Computed values

crystal & space group & case & method & remark & result \\
\hline
β-trisilicon tetranitride & P6$_3$/m & H–vacancy defect pair (H$_{\mathrm{i}}$–V$_{\mathrm{N}}$), 3-fold Si-coordinated N site, mean distance 1.73 Å, total magnetic moment 1 μB for q = +1 and 0 μB for q = 0, metastable configuration for q = +1 & HSE06 & one charge is never the lowest (negative U) & mass-weighted displacement ΔQ between the charge states (+1/0) 2.81 amu^½ Å; largest displacement of an atom between the charge states (+1/0) 0.35 Å \\
α-cristobalite SiO$_2$(101) slab bearing 4.9 single silanols (≡Si-OH) per square nanometer of surface & - & band of the rock of CH3 bonded to N (the 3rd highest in wavenumber of 3 such; 2 modes per cell) at the reacting site after the step O-H* + Mo(NtBu)2(NMe2)2 → O-Mo(NtBu)2(NMe2)* + HNMe2, simulation cell of 1.6 nm² & r2SCAN+rVV10 & not checked against measurements; the product may have lower forms & infrared intensity (per cell, field normal to the surface) 180 km/mol \\
indium zinc oxide (amorphous, 2 In per 1 Zn) & - & Zn atom (bonded to 4 O; 3.73 Å from the defect) at an O vacancy (charge +2; the missing O was bonded to 2 In and 1 Zn; nearest metals In at 2.1 Å, Zn at 2.4 Å, In at 3.0 Å, Zn at 3.0 Å and In at 3.2 Å) & LAK on r2SCAN geometries & such values missed their lab check; a learned potential made the glass; includes a lasting rearrangement of the glass & quadrupole coupling C_Q of ⁶⁷Zn 29.5 MHz \\
monoclinic ZrO2 & P21/c & Sr on Zr's site, charge -1, spin 1/2, about C1 symmetry, nucleus: Zr with 7 O at 2.03 to 2.32 Å, 3.92 Å from the atom with the most spin & HSE06 & this charge is never the stable one; the sign means little, as η is near 1 & quadrupole coupling eQVzz/h of ⁹¹Zr -21.4 MHz; field-gradient asymmetry η 0.93 \\
Cl/Co(0001) with 1.6 Cl atoms nm⁻² adsorbed on the originally clean surface & - & reaction Cl(g) → Cl(surface), cell area 0.63 nm² & rev-vdW-DF2//r2SCAN+rVV10 & r2SCAN+rVV10 missed its lab check & mean reaction energy (from zero up to this coverage) -3.77 eV \\
monoclinic gallia & - & Ir replacing Ga (IrGa), gallium site having 6 oxygen neighbours, mean distance 2.00 Å, excess of spin-up over spin-down worth 2 μB at charge +2 and 1 μB at charge +1 & DD-r2SCAN & - & mass-weighted displacement ΔQ between the charge states (+2/+1) 1.41 amu^½ Å; largest displacement of an atom between the charge states (+2/+1) 0.09 Å \\
zinc-blende SiGe & - & Cd replacing Si (CdSi), an ordered alloy, charge 0, spin 1, about C3v symmetry, nucleus: Ge with 4 Si at 2.40 to 2.41 Å, 3.81 Å from the atom with the most spin, mean of 6 alike & DD-PBE0 on HSE06 geometries & the ground state is unsure; probably depends on the cell's size & net spin on the atom (in its Voronoi cell) 0.031 electrons \\
wurtzite aluminium nitride & - & N self-interstitial (N$_{\mathrm{i}}$), q = -1, point group Cs & PBEsol at r2SCAN's lattice & - & bond length N-N (at the defect) 1.498 Å \\
reaction Cu(hfac)(cod)* → Cu(cod)* + hfac* on Al-terminated θ-CuAl2(001) precovered with 1.6 CH3CH(CH2)CH3 per nm² & - & 1.83 nm² cell, cod: 1,5-cyclooctadiene, hfac: hexafluoroacetylacetonate & harmonic transition-state theory on RPBE//rev-vdW-DF2 & the surface itself rearranges; an adsorbed state may be short-lived; it may split as it lands; the layer has a lower arrangement that the search missed; the layer rearranges into a lower form than its reference; no saddle was found on the path; may be too fast, as any rise to the separated fragments isn't counted & log10 of the forward rate constant in s⁻¹ (200 °C) 13.0; log10 of the forward rate constant in s⁻¹ (300 °C) 13.1; log10 of the forward rate constant in s⁻¹ (400 °C) 13.1 \\
MgO & Fm-3m & Cr on Mg's site, charge 0, spin 2, about D4h symmetry, nucleus: Mg with 6 O at 2.05 to 2.11 Å, 4.23 Å from the atom with the most spin, mean of 4 alike & HSE06 & the isotropic part lacks core polarization & isotropic ²⁵Mg hyperfine coupling a -0.48 MHz; axial ²⁵Mg hyperfine coupling b (A∥ = a + 2b) -0.08 MHz \\
IrAl3 & P63/mmc & Na3As-type structure, in tension along [2-1-10], other stresses relaxed & r2SCAN & - & stiffness of the softest long-wavelength acoustic wave (at 2.5% tensile strain) 42.6 GPa \\
aqueous conversion of [Co(C2H4NO2)(OH)(H2O)3]⁺ (octahedral, singlet, ligand bound by 1 amine N and 1 carboxyl O) to [Co(C2H4NO2)(OH)(H2O)3]⁺ (octahedral, quintet, ligand bound by 1 amine N and 1 carboxyl O) & - & ligand, in any protonation state: glycinate & LC-ωPBE-D3(BJ)/SMD//B3LYP-D4 with no outer waters & not checked against measurements & standard Gibbs energy change at 25 °C 37.3 kJ/mol \\